According to PBEsol, CsCl-type LuZn (r2SCAN-relaxed structure) has a mean Fermi velocity of 5.01 ×10⁵ m/s.

At the HSE06 level, YGa2 (P6/mmm) (r2SCAN structure) (remark: the lattice has imaginary phonons at 295 K in one or more functionals) shows a mean Fermi velocity of 8.11 ×10⁵ m/s.

At the r2SCAN level, antiperovskite Ca₃NTl (r2SCAN-relaxed structure) shows a mean Fermi velocity of 5.02 ×10⁵ m/s.

At the r2SCAN + SOC level, LiRh2Si2 (P4/mbm) (r2SCAN structure) shows a mean Fermi velocity of 7.02 ×10⁵ m/s.

At the r2SCAN level, TaTe₄ (P4/mcc) (r2SCAN-relaxed structure) (remark: without dispersion, so weakly bound layers or chains may lie too far apart) shows a mean Fermi velocity of 5.04 ×10⁵ m/s.

At the LAK level, C15 LaRh₂ (Fd3̄m) (r2SCAN-relaxed structure) shows a mean Fermi velocity of 4.97 ×10⁵ m/s.

At the LAK level, Bi₂Pt₃Se₂ (I2₁3) (r2SCAN-relaxed structure) shows a mean Fermi velocity of 6.78 ×10⁵ m/s.

According to PBEsol, BaAlGeF (P4/nmm) (r2SCAN structure) has a mean Fermi velocity of 4.94 ×10⁵ m/s.

At the PBEsol level, NbNi₂Sn (Fm3̄m) (r2SCAN-relaxed structure) (remark: the lattice has imaginary phonons at 295 K in one or more functionals) shows a mean Fermi velocity of 4.36 ×10⁵ m/s.

According to HSE06, LaOs2B2 (Fddd) (r2SCAN structure, axes a < b < c) has a mean Fermi velocity of 4.94 ×10⁵ m/s.

At the PBEsol level, Ag3Sb (Pmmn) (r2SCAN structure, axes a < c < b) shows a mean Fermi velocity of 7.22 ×10⁵ m/s.

At the PBEsol level, La₅Pb₃Ru (P6₃/mcm) (r2SCAN-relaxed structure) shows a mean Fermi velocity of 2.19 ×10⁵ m/s.